| Crystal | Symmetry | Case | Theory | Theoretical energy of the absorption threshold above the fundamental gap [eV] | Index of refraction n for 589 nm light | Birefringence at 589 nm |
|---|---|---|---|---|---|---|
| AgRhS2 | P21/m | gap: HSE06, wavelength: 589, thickness: 500 | an independent-particle absorption spectrum (r2SCAN, shifted to HSE06's gap) | 0.31 | 4.20 | 0.356 |